r2SCAN+rVV10 predicts that the (010) surface of Sn2H3CPO3Cl2 [P-1] (ending in H over H, HC and SnPOCl, from the bulk band edges) has an ionisation energy of 5.85 eV. r2SCAN+U predicts that a (210)-oriented MnSb2O4 surface [P42/mbc] (SbO2-terminated, with SbO2, O, Sb (out of SbO), O, Mn2Sb2, O, O, O (out of SbO), O, 2 O (out of SbO2), Sb (out of SbO2) and 2 Mn beneath, from the bulk band edges) has an ionisation energy of 5.81 eV. HSE06 hybrid DFT predicts that the (001) surface of CaBiO3 [P21/c] (ending in CaO over CaO, from the bulk band edges) has an ionisation energy of 4.50 eV. r2SCAN meta-GGA predicts that a (010)-oriented Ag2SbBS4 surface [Pmn21] (terminated by 2 Ag, with 2 S beneath, from the bulk band edges) has an ionisation energy of 5.54 eV. r2SCAN+rVV10 gives a (013)-oriented Ba2ZnS3 surface [Pnma] (Zn-terminated, with Ba beneath, from the bulk band edges) an ionisation energy of 4.49 eV. HSE06 hybrid DFT predicts that the (10-10) surface plane of MgBr2 (magnesium dibromide) [P-3m1] (Br-terminated, with Mg beneath, from the bulk band edges) has an ionisation energy of 8.24 eV. HSE06 hybrid DFT predicts that a (100)-oriented Mg2ZrO4 surface [C2/m] (O-terminated, with Mg beneath, from the bulk band edges) has an ionisation energy of 7.29 eV. r2SCAN meta-GGA predicts that the (010) surface of CaMgSi2O6 [C2/c] (ending in Mg over 2 O, from the bulk band edges) has an ionisation energy of 7.83 eV. r2SCAN meta-GGA predicts that a (101)-oriented La7GdO12 surface [I212121] (La-terminated, with LaGdO6 beneath, from the bulk band edges) has an ionisation energy of 4.49 eV. r2SCAN meta-GGA predicts that a (110)-oriented ZnBeSe2 surface [Pna21] (Se-terminated, with Be beneath, from the bulk band edges) has an ionisation energy of 6.02 eV. r2SCAN meta-GGA gives a (103)-oriented AgCuHgSiSe4 surface [I-4] (Se-terminated, with Si beneath, from the bulk band edges) an ionisation energy of 5.32 eV. r2SCAN+rVV10 predicts that a (001)-oriented BaZnS2 surface [Pnma] (S-terminated, with Ba beneath, from the bulk band edges) has an ionisation energy of 5.49 eV. HSE06 hybrid DFT gives a (1110)-oriented Zn5TeSe4 surface [I-4m2] (Zn5TeSe4-terminated, with Zn5TeSe4 beneath, from the bulk band edges) an ionisation energy of 5.95 eV. HSE06 hybrid DFT gives a (111)-oriented Ti6Ga2O surface [Fm-3m] (O-terminated, with Ti3Ga beneath, from the bulk band edges) an ionisation energy of 4.70 eV. HSE06 hybrid DFT predicts that a (021)-oriented K2TeOF4 surface [Cmcm] (K-terminated, with KOF2 beneath, from the bulk band edges) has an ionisation energy of 7.08 eV. r2SCAN meta-GGA predicts that a (1-20)-oriented Gd4Zr3O12 surface [P-1] (O-terminated, with O and 2 O beneath, from the bulk band edges) has an ionisation energy of 6.25 eV. HSE06 hybrid DFT gives a (010)-oriented Cu3Sn(PO4)4 surface [Pm] (terminated by 2 O, with CuSnP2O4 beneath, from the bulk band edges) an ionisation energy of 9.16 eV. HSE06 hybrid DFT predicts that a (001)-oriented Y3AgO6 surface [P-1] (terminated by half a plane of Ag, with O beneath, from the bulk band edges) has an ionisation energy of 6.90 eV. r2SCAN+rVV10 predicts that a (33-1)-oriented Mg2HgTe3 surface [Cc] (Mg2HgTe3-terminated, with Mg2HgTe3 beneath, from the bulk band edges) has an ionisation energy of 5.75 eV. r2SCAN meta-GGA predicts that the (100) surface of Mg2B24C [P-4n2] (ending in 2 B over 2 B and B, from the bulk band edges) has an ionisation energy of 5.77 eV. r2SCAN+U gives the (011) surface of Ba2CrO4 [P21/c] (ending in O over O and Ba, from the bulk band edges) an ionisation energy of 3.04 eV. HSE06 hybrid DFT gives a (10-1)-oriented Ba3NF3 surface [P21/m] (F-terminated, with F and Ba beneath, from the bulk band edges) an ionisation energy of 3.08 eV. r2SCAN meta-GGA predicts that a (001)-oriented beta-BaMo2TeO9 surface (O-terminated, with Te beneath, from the bulk band edges) has an ionisation energy of 8.13 eV. In experiments on Si (Fd-3m), the ionisation energy is 5.15 eV (photoelectric threshold). HSE06 hybrid DFT gives the (211) surface of type-I clathrate Si [Pm-3n] (ending in half a plane of Si over Si, Si, 3 Si and 2 Si, from the bulk band edges) an ionisation energy of 5.76 eV. r2SCAN+rVV10 gives the (110) surface of Cd7ZnTe8 [F-43m] (ending in Te over half a plane of Cd4Te2 and Cd3ZnTe4, from the bulk band edges) an ionisation energy of 5.64 eV. r2SCAN meta-GGA predicts that a (110)-oriented stannite-type AZTS surface (terminated by half a plane of Ag2S2, with ZnSnS2 beneath, from the bulk band edges) has an ionisation energy of 6.15 eV. HSE06 hybrid DFT gives the (001) surface of BaBiBS4 [C2/m] (ending in 2 S over B, from the bulk band edges) an ionisation energy of 6.37 eV. HSE06 hybrid DFT predicts that the (101) surface of Gd2NiO4 [I4/mmm] (ending in NiO over O, from the bulk band edges) has an ionisation energy of 4.64 eV. HSE06 hybrid DFT gives a (010)-oriented Sr2CrN3 surface [P-1] (Sr-terminated, with N beneath, from the bulk band edges) (remark: The ionisation energy lies outside the usual range, so it may be wrong) an ionisation energy of 1.80 eV. r2SCAN meta-GGA predicts that a (010)-oriented Sr3Al4O9 surface [P-1] (Sr-terminated, with O beneath, from the bulk band edges) has an ionisation energy of 4.94 eV. r2SCAN+U predicts that a (110)-oriented CoGa2F9 surface [C2/m] (terminated by half a plane of F, with CoF beneath, from the bulk band edges) has an ionisation energy of 10.11 eV. HSE06 hybrid DFT gives the (110) surface of NaAlTe2 [I4/mcm] (ending in half a plane of Na over Te, from the bulk band edges) an ionisation energy of 4.30 eV.